First-principles data

- 4H-SiC (P6$_{3}$mc, #186), pair made of a fluorine interstitial defect and carbon-site boron, 4H polytype, charge -1, spin 1/2, on the quasi-cubic site of C, about Cs symmetry, nucleus: C with 4 Si at 1.88 to 1.90 Å, 3.04 Å from the atom with the most spin, mean of 2 alike: r²SCAN on HSE06 geometries (remark: this charge is never the stable one; in a test radical the isotropic part was over 25% off the all-electron value) isotropic ¹³C hyperfine coupling constant 12.2 MHz, dipolar ¹³C hyperfine coupling constant T (A∥ = a$_{iso}$ + 2T) 3.07 MHz
- diamond (C), gold substitutional, charge -1, spin 1, about C3v symmetry, nucleus: C with 4 C at 1.51 to 1.55 Å, 3.99 Å from the atom with the most spin, mean of 3 alike: r²SCAN on HSE06 geometries (remark: in a test radical the isotropic part was over 25% off the all-electron value) isotropic ¹³C hyperfine coupling constant 12.2 MHz, dipolar ¹³C hyperfine coupling constant T (A∥ = a$_{iso}$ + 2T) 1.26 MHz